Formula, Symmetry, Theory, Shear modulus μ [GPa], Tensile modulus [GPa], measured
manganese orthosilicate, I-42d, r²SCAN, 26, 74, "Mn2SiO4 (olivine, Pnma): shear modulus = 54 GPa (single crystal, 298 K, isotropic average)"